Calculated properties

With r2SCAN+rVV10 on rev-vdW-DF2 geometries, we obtain for an ordered monolayer of the carboxylic acid C12H25NO2 (R-COOH → RCOO* + ½ H2, R = 11-aminoundecyl) on bare Ta(110) (5.21 molecules per nm², 2 per cell) (remark: not checked against measurements) a Φ_bare of 5.00 eV.